Computed values

When tetragonal HfSi2 in I4/mmm is calculated with PET-OMAD-S (machine-learned potential) (remark: without LO-TO splitting), the top optical phonon is 293 cm-1. When Hg2SSe in Cm is calculated with DFT-PBE (remark: doubtful: it includes the strain energy of another functional's geometry), the energy of formation is -0.15 eV/atom. We ran DFT-PBE on cubic Ca2TiMnO6 in Fm-3m (remark: not the ground state) and found that its mean electron mass is 0.52 m_e. When zinc-blende Si0.5Sn0.5 is calculated with revPBE, the volume is 28.5 Å³/atom.